Computed values

Task: estimate the DFT-PBEsol result for YAuBi2 (P4/nmm).
Answer: mean atomic volume 25.2 Å3/atom

Q: What does MACE-MPA-0 (machine-learned potential) give for FePSe (P21/c)?
A: The mean atomic volume is 14.4 Å3/atom.

Q: What does EAM (force field) give for ZrTa6W (Pm-3)?
A: The mean atomic volume is 18.9 Å3/atom.

Q: What does PET-OMat-S (machine-learned potential) give for GaSc2N3 (Imm2)?
A: The mean atomic volume is 13.7 Å3/atom.